First-principles data

According to HSE06+D3, ClGaS [No. 38] has a D_calc of 2.688 g/cm^3, a mean nearest-neighbour distance of 2.143 Å, a cell length a of 3.586 Å, a b-axis lattice constant of 7.136 Å, a c-axis length of 6.626 Å and an average distance from the Cl site to its first coordination shell of 2.123 Å.
According to PBEsol, ordered Na0.5Li0.5In0.5Ga0.5S2 [No. 1] has a D_calc of 3.023 g/cm^3, a mean nearest-neighbour distance of 2.353 Å, a cell length a of 6.813 Å, a b-axis lattice constant of 6.816 Å and a c-axis length of 13.35 Å.
At the PBEsol level, Ni8AuAgSn2 [P3m1] shows a D_calc of 10.83 g/cm^3, a mean nearest-neighbour distance of 2.513 Å, a cell length a of 4.164 Å, a c-axis length of 10.34 Å and a mean Ag-site bond distance (CN = 8) of 2.623 Å.
At the r2SCAN level, Ag3PSe4 [No. 215] shows a D_calc of 5.521 g/cm^3, a mean nearest-neighbour distance of 2.396 Å, a cell length a of 5.864 Å and an average distance from the Se site to its first coordination shell of 2.243 Å.
At the r2SCAN level, CoPdSn2 [No. 164] shows a D_calc of 9.097 g/cm^3, a mean nearest-neighbour distance of 2.616 Å, a cell length a of 3.959 Å, a c-axis length of 5.416 Å and a mean Pd-site bond distance (CN = 8) of 2.728 Å.
According to PBEsol, Fe3Pd [No. 71] has a D_calc of 9.228 g/cm^3, a mean nearest-neighbour distance of 2.465 Å, a cell length a of 2.964 Å, a b-axis lattice constant of 4.100 Å, a c-axis length of 8.114 Å and a mean Fe-site bond distance (CN = 12) of 2.643 Å.
At the r2SCAN level, FeGa12 [No. 204] shows a D_calc of 7.085 g/cm^3, a mean nearest-neighbour distance of 2.683 Å, a cell length a of 7.479 Å and a mean Ga-site bond distance (CN = 11) of 2.787 Å.
According to r2SCAN, AgPbSr [No. 189] has a D_calc of 7.877 g/cm^3, a mean nearest-neighbour distance of 3.148 Å, a cell length a of 8.366 Å, a c-axis length of 4.202 Å and a mean Pb-site bond distance (CN = 12) of 3.452 Å.
At the r2SCAN level, BaMgNH [P63mc] shows a D_calc of 4.170 g/cm^3, a mean nearest-neighbour distance of 2.168 Å, a cell length a of 3.664 Å, a c-axis length of 12.10 Å and a mean Mg-site bond distance (CN = 5) of 2.390 Å.
According to PBEsol, Ti5Mn3 [P4/mmm] has a D_calc of 6.130 g/cm^3, a mean nearest-neighbour distance of 2.513 Å, a cell length a of 2.978 Å, a c-axis length of 12.34 Å and an average distance from the Ti site to its first coordination shell of 2.724 Å.
According to r2SCAN, Ir10VW [No. 44] has a D_calc of 20.91 g/cm^3, a mean nearest-neighbour distance of 2.687 Å, a cell length a of 8.239 Å, a b-axis lattice constant of 8.737 Å, a c-axis length of 4.758 Å and a mean W-site bond distance (CN = 12) of 2.733 Å.
According to r2SCAN, Mo2Ta3W6 [No. 12] has a D_calc of 17.00 g/cm^3, a mean nearest-neighbour distance of 2.750 Å, a cell length a of 28.72 Å, a b-axis lattice constant of 4.506 Å, a c-axis length of 2.780 Å and a conventional unit cell angle β of 93.67 degrees.
At the r2SCAN level, ordered In0.4Sc0.6N [No. 160] shows a D_calc of 4.816 g/cm^3, a mean nearest-neighbour distance of 2.121 Å, a cell length a of 3.494 Å, a c-axis length of 42.51 Å and a mean Sc-site bond distance (CN = 4) of 2.120 Å.
According to r2SCAN, FeInNa2O4 [No. 10] has a D_calc of 5.079 g/cm^3, a mean nearest-neighbour distance of 2.166 Å, a cell length a of 5.431 Å, a b-axis lattice constant of 3.147 Å, a c-axis length of 5.667 Å and a conventional unit cell angle β of 108.7 degrees.
According to PBEsol, FeTe [Cmcm] has a D_calc of 9.108 g/cm^3, a mean nearest-neighbour distance of 2.574 Å, a cell length a of 3.826 Å, a b-axis lattice constant of 6.649 Å, a c-axis length of 5.259 Å and a mean Fe-site bond distance (CN = 8) of 2.588 Å. Experiment gives FeTe (P4/nmm) a density of 6.8 g/cm³.
At the r2SCAN level, Co2HfMoSi4 [No. 47] shows a D_calc of 7.981 g/cm^3, a mean nearest-neighbour distance of 2.541 Å, a cell length a of 3.961 Å, a b-axis lattice constant of 3.965 Å, a c-axis length of 6.686 Å and a mean Co-site bond distance (CN = 14) of 2.761 Å.